According to r2SCAN on HSE06 geometries, As on N's site next to Li on Ga's site in wurtzite GaN (space group P63mc) (charge -1, spin 1/2, about C3v symmetry, nucleus: Ga with 4 N at 1.89 to 1.97 Å, 3.57 Å from the atom with the most spin, mean of 6 alike) has a quadrupole coupling eQVzz/h of ⁶⁹Ga of -19.5 MHz and a net spin on the atom (in its Voronoi cell) of -0.002 electrons.